r2SCAN run on Ti2VZn [No. 123] finished: interband imaginary permittivity ε″ at 3 eV = 18, interband imaginary permittivity ε″ at 5 eV = 7.3